First-principles data

When iron-site aluminum in FeB$_4$ (iron tetraboride) [Pnnm, No. 58] (1 in 8) is calculated with PBEsol, the density of states within about 0.4 eV of the Fermi level is 0.349 states/eV per atom.